Computed values

transition-state theory on rev-vdW-DF2//r2SCAN+rVV10 run on α-cristobalite SiO2(101) with 4.9 Q3 silanols (single Si-OH) per nm², reaction O-Si(nPr)(OMe)2* + H2O → O-Si(nPr)(OH)(OMe)* + MeOH (co-reactant's ligand exchange; following O-H* + Si(nPr)(OMe)3 → O-Si(nPr)(OMe)2* + MeOH; the grafted Si is bonded to one O of the surface), slab model with a 1.63 nm² lateral cell (remark: r2SCAN+rVV10 missed its lab check on barriers; a higher saddle may lie on the way) finished: log10 of the rate constant of crossing the barrier in s⁻¹ (from the adsorbed state, 300 °C) = 1.2, log10 of the rate constant of crossing the barrier in s⁻¹ (from the adsorbed state, 400 °C) = 2.7